Simulation summary

Crystal  Space group  System  Method  Result
La₂PdAgGe₂(112̄0) slab  P6̄m2  4.4 Å thick layer  PBEsol  DOS near EF (about ±0.2 eV) 1.148 states/eV per atom
TiAuAl  -  (11-20) film, about 11 Å thick, with Sn for the outermost Al  v2-sregTM  DOS near EF (about ±0.2 eV) 0.725 states/eV per atom; spin polarization near EF 1.22 %; largest on-site spin moment 0.485 μB